Simulation summary

When the gas-phase reaction Si(CH3)3(NHSi(CH3)3) + SiF(OH)(OSiH3)2 → Si(CH3)3(OSiF(OSiH3)2) + Si(CH3)3(NH2) (second reactant: a molecular model of a silanol beside a fluoride; surface modeled: silica) is calculated with PBE0-D3(BJ)//ωB97X-D3(BJ) (remark: not checked against measurements), the activation enthalpy at 298 K (from separated reactants, singlet path) is 46.3 kJ/mol.
When the reaction C2H5* → C2H4 + H* at a full inhibitor layer of iodoethane (bound by EtI → C2H5* + I*; 1.7 per nm²) on a-HfO2 (6.7 OH/nm²) (lateral cell area: 1.19 nm²) is calculated with transition-state theory on r²SCAN+rVV10 (remark: this method missed its lab check on layers' densities and losses; one patch of a glass that a learned potential made), the Arrhenius activation energy of the forward reaction (250 °C) is 1.94 eV, the log10 of the prefactor of the forward reaction in s⁻¹ (250 °C) is 13.1, the log10 of the rate constant of the forward reaction in s⁻¹ (250 °C) is -5.7, the log10 of the reverse rate constant in s⁻¹ (250 °C) is 2.8, the Arrhenius activation energy of desorption of the gaseous product (250 °C) is 0.40 eV and the log10 of the prefactor of desorption of the gaseous product in s⁻¹ (250 °C) is 15.1.
When a Zr-on-Ta substitution in rocksalt tantalum monocarbide [No. 225] is calculated with DFT (PBEsol) (remark: not checked against measurements), the change in formation energy at a hydrostatic volume change of -1.5% is 94 meV, the change in formation energy at a hydrostatic volume change of +1.5% is -93 meV, the change in formation energy at -2% biaxial strain in the (001) plane is 211 meV, the change in formation energy at +2% biaxial strain in the (001) plane is -204 meV, the change in formation energy at -1% strain under uniaxial stress along [100] is 45 meV and the change in formation energy at +1% strain under uniaxial stress along [100] is -46 meV.
When the Ru deposition reaction Ru(CH2CHCHCH2)(CO)3(g) + 3/4 CH3CH2OH(g) → Ru(s) + 1/4 CH2CHCHCH2(g) + 3/4 CH3CHO(g) + 3 CH2CO(g) is calculated with CCSD(T) with measured sublimation enthalpies, the reaction enthalpy at 298 K is 3.54 eV.
We ran transition-state theory on HSE06-D3(BJ)//r²SCAN+rVV10 on WCl5 adsorbed on a full inhibitor layer of (dimethylamino)trimethylsilane (bound by SiMe3(NMe2) + H* → SiC3H9* + C2H7N; 2.7 per nm²) on amorphous Al2O3 with 7.2 OH per nm² (1.11 nm² cell) (remark: not checked against measurements; one patch of a glass that a learned potential made; the slab has a lower form; with estimated vibrations) and found that its Arrhenius activation energy of molecular desorption (400 °C) is 0.72 eV, its log10 of the rate constant of molecular desorption in s⁻¹ (250 °C) is 9.7, its log10 of the rate constant of molecular desorption in s⁻¹ (400 °C) is 11.2 and its log10 of the rate constant of molecular desorption in s⁻¹ (550 °C) is 12.2.
When [LaF5]²⁻ in aqueous solution (TBPY-5 geometry, singlet spin state) is calculated with ωB97M-V/SMD//B3LYP-D4 with no outer waters, the intrinsic atomic orbital charge on La is 1.71 e and the mean intrinsic atomic orbital charge per F ligand is -0.74 e.
When gaseous RuMe(CO)⁺ (triplet, cation of: carbonyl(methyl)ruthenium) is calculated with ωB97X-D3(BJ), the zero-point energy is 1.184 eV, the lowest harmonic wavenumber is 44 cm-1 and the highest harmonic wavenumber is 3158 cm-1.
When interstitial N in 3R-molybdenum(IV) sulfide is calculated with HSE06 hybrid DFT (remark: a lower state may be missing; this method missed its lab check on levels), the zero phonon line (electron capture at charge 0) is 0.72 eV, the relaxation energy (electron capture at charge 0) is 0.06 eV, the emission peak if radiative (electron capture at charge 0) is 0.66 eV and the emission width at 300 K (electron capture at charge 0) is 0.13 eV.
We ran transition-state theory on HSE06-D3(BJ)//r²SCAN+rVV10 on the reaction [C6H6N]* + MoCl5 → Cl* + [C6H6N]MoCl4 at a full inhibitor layer of aniline (bound by aniline + OH* → C6H6N* + H2O; 2.7 per nm²) on a-TiO2 (4.1 OH/nm²) (1.46 nm² surface unit cell, gas-phase pressure of 10 Pa) (remark: not checked against measurements; in the adsorbed product the ligand only bridges to the surface; one patch of a glass that a learned potential made; with estimated vibrations) and found that its log10 of the rate constant of desorption of the gaseous product in s⁻¹ (400 °C) is 12.4.
We ran LAK on r²SCAN geometries on an O atom (bonded to 2 In and 1 Ga at 1.85 to 2.18 Å) in low-density a-InGaZnO4 (ρ = 4.75 g/cm³) (melt-quench model no. 3, without defects) (remark: such values missed their lab check; a learned potential made the glass) and found that its quadrupole coupling C_Q of ¹⁷O is 5.23 MHz.
When the gas-phase reaction Y(vinyl)Cl2 → YCl2 + vinyl is calculated with a collision-limit estimate on r²SCAN-D4//PBE0-D3(BJ) (remark: not checked against measurements), the log10 of an upper bound on the high-pressure rate constant in s⁻¹ (200 °C) is -17.3, the log10 of an upper bound on the high-pressure rate constant in s⁻¹ (300 °C) is -11.0 and the log10 of an upper bound on the high-pressure rate constant in s⁻¹ (400 °C) is -6.6.
When the gas-phase reaction GeH3(nPr) → GeH2 + C3H8 is calculated with transition-state theory on ωB97M(2)//PBE0-D3(BJ) (remark: not checked against measurements), the log10 of the high-pressure rate constant in s⁻¹ (200 °C) is -14.5, the log10 of the high-pressure rate constant in s⁻¹ (300 °C) is -9.6 and the log10 of the high-pressure rate constant in s⁻¹ (400 °C) is -6.1.